DFT results

WC (P-6m2) (WC-type structure, in uniaxial strain normal to (0001), lateral lattice held) was studied in r2SCAN (remark: not checked against measurements; in r2SCAN an instability sets in before the peak), where its uniaxial-strain ideal strength σ_ideal at the first Cauchy stress maximum equals 112.0 GPa, its critical engineering strain ε_c at peak tensile stress equals 27 % and its ideal strength σ_max normalised to the longitudinal elastic modulus equals 0.112.